DFT results

- silicon dangling bond with back bonds to two oxygen atoms and one silicon atom near the interface of SiO2 with Si0.75Ge0.25(110) strained to match the silicon lattice, 1.4 Å into the amorphous SiO2 from interface 1, total charge 0, reaction: Si-H + HF → Si-F + H2: r²SCAN + harmonic transition-state theory (remark: one path at one site in one model; the products have a lower arrangement; only H's modes are counted; no tunnelling; not checked against measurements) kinetic isotope effect on the reverse rate, hydrogen over deuterium (at 125 °C) 2.1, kinetic isotope effect on the reverse rate, hydrogen over deuterium (at 400 °C) 2.0
- normal Al-O bond near the interface of a-Al2O3 on a-InGaZn4O7, 0.9 Å into the amorphous Al2O3 from interface 1, total charge 0, reaction: Al-O + H2 → Al-H + H-O: r²SCAN + harmonic transition-state theory (remark: one path at one site in one model; only H's modes are counted, with one too many at the saddle; no tunnelling; not checked against measurements) kinetic isotope effect on the reverse rate, hydrogen over deuterium (at 125 °C) 2.2, kinetic isotope effect on the reverse rate, hydrogen over deuterium (at 400 °C) 1.6
- an O vacancy near the interface of amorphous HfO2 on amorphous SiO2, 5.4 Å into the amorphous SiO2 from interface 1, total charge 0, reaction: Si-Si + H2 → Si-H + H-Si: r²SCAN + harmonic transition-state theory (remark: one path at one site in one model; the products have a lower arrangement; only H's modes are counted; no tunnelling; not checked against measurements) kinetic isotope effect on the reverse rate, hydrogen over deuterium (at 125 °C) 2.8, kinetic isotope effect on the reverse rate, hydrogen over deuterium (at 400 °C) 2.0
- regular O atom near the a-HfO2/a-In2O3 interface, 2.6 Å into the amorphous In2O3 from interface 2, total charge +1, reaction: O-H → H on another O, sought towards the channel's middle: r²SCAN + harmonic transition-state theory (remark: one path at one site in one model; the end differs between HSE06 and r2SCAN; only H's modes are counted; no tunnelling; not checked against measurements) kinetic isotope effect on the reverse rate, hydrogen over deuterium (at 125 °C) 3.6, kinetic isotope effect on the reverse rate, hydrogen over deuterium (at 400 °C) 2.3
- vacant O site near the boundary between non-crystalline SiO2 and non-crystalline InGaZnO4, 1.3 Å into the amorphous SiO2 from interface 2, total charge +1, reaction: among the atoms of Si-H-Si, a step that breaks In-O, Zn-O, Zn-O, O-Si and Si-H and forms In-O, Zn-O, Si-Si and O-H: r²SCAN + harmonic transition-state theory (remark: one path at one site in one model; a more direct path may be much lower; the products have a lower arrangement; only H's modes are counted; no tunnelling; not checked against measurements) kinetic isotope effect on the reverse rate, hydrogen over deuterium (at 125 °C) 3.0, kinetic isotope effect on the reverse rate, hydrogen over deuterium (at 400 °C) 2.0